Calculated properties

* Tl3ThF7 (Cm): HSE06 hybrid DFT theoretical Eg 5.19 eV
* K2NaNpF6 (P21/c): HSE06 hybrid DFT theoretical Eg 2.87 eV